{"formula": "α-cristobalite SiO2(101) with 4.9 single silanols per nm²", "case": "band of the umbrella of CH3 bonded to Al (2 modes per cell) at the reacting site after the step O-SiMe3* + AlMe3 → O-AlMe2* + SiMe4 (earlier: SiMe3(NMe2) binds at O-H and loses NMe2 as HNMe2), 1.6 nm² cell", "xc": "GGA-PBEsol", "remark": "not checked against measurements; the product may have lower forms; rough, from few k-points", "infrared intensity (per cell, summed over both in-plane directions) [km/mol]": 60}
{"formula": "Ru at the Σ9 (114)[1-10] symmetric tilt grain boundary in fcc Cu", "case": "one solute atom per 1.08 nm²", "xc": "RPBE", "remark": "the same calculation in r2SCAN missed its lab check", "segregation energy from a substitutional site in bulk Cu (negative if bound) (most stable site) [eV]": -0.11}